DFT results

As2BiLa4Se (space group P2/m), neutral vacancy on the arsenic sublattice (site 1 of 2), supercell size: 32 atoms, reference: pure elements | r²SCAN | formation energy: 4.47 eV
AuAg2Sn (space group I-4m2) | MACE-MPA-0 (machine-learned potential) | second-order elastic constant C44: 18.91 GPa | Poisson's ratio νH in the Hill approximation: 0.420 | longitudinal wave velocity of the polycrystalline aggregate: 2.830 km s⁻¹ | polycrystalline transverse sound velocity: 1.049 km s⁻¹ | elastic Debye temperature θD: 131.8 K
(100) BaFeLaO4 surface (space group I4mm), t_film = 3.8 Å | HISS | theoretical bandgap: 4.50 eV
Zn3Se2Te (space group Cc), (010) surface, 18.4 Å film | HSE12 | ionization energy: 6.22 eV
Cd2K2STe2 (space group C2/m), selenium-for-sulfur substitution, substituted fraction x = 1/4 | HISS+SOC | theoretical widest DOS gap near the Fermi level EF: 2.431 eV | theoretical energy separation between the highest filled and lowest empty states: 2.431 eV
ordered W0.5Mo0.5S1.5Se0.5, arsenic-for-sulfur substitution (site 2 of 3) in a sheet, 16.7% As-doped | r²SCAN (remark: doubtful) | workfunction: 5.65 eV
O6OsRhSr2 (space group R-3) | LAK | magnetization M: 0.30 μB per atom
Fe2Nb8PdSb4 (space group C2), titanium-for-niobium substitution, substituted fraction x = 1/16 | r²SCAN | a: 11.61 Å | b lattice parameter: 10.54 Å | c lattice constant: 4.922 Å | ⟨dNN⟩ (dopant site, 2-fold coordination): 2.540 Å | relative change in volume per atom: -0.173 %
Al3GaIn2Sb6 (space group P1), neutral vacancy on the indium sublattice, 36-atom supercell | LDA | theoretical widest DOS gap near the Fermi level EF: 0.386 eV | theoretical energy separation between the highest filled and lowest empty states: 0.000 eV
Na4NpO5 (space group I4/m), N substituting for O (6-fold site), 1 in 15 | GGA-PBEsol | theoretical widest DOS gap near the Fermi level EF: 0.874 eV | theoretical energy separation between the highest filled and lowest empty states: 0.000 eV
HfPtSi2 (space group Pmn2_1) | LDA | N(E) within ~0.2 eV of EF: 0.277 states/eV per atom
Ag2Cu (space group P4/mmm), neutral He interstitial, 24-atom cell | HLE17 | N(E) within ~0.4 eV of EF: 0.228 states/eV per atom
GaNaTe2 (space group I-42d) | HSE | theoretical widest DOS gap near the Fermi level EF: 2.343 eV | theoretical energy separation between the highest filled and lowest empty states: 2.343 eV
AgCaF4 (space group I4/mcm), bromine-for-fluorine substitution, substituted fraction x = 1/16 | SevenNet-l3i5 (machine-learned potential) | substitution energy E_sub: 2.72 eV
(11-20) AsCuGeS surface (space group R3m), t_film = 3.8 Å | GGA-PBEsol | electron affinity χ: 4.25 eV
karelianite (vanadium sesquioxide), (10-11) face, t_film = 4.0 Å | r2SCAN+D3(BJ) | magnetization M: 0.40 μB per atom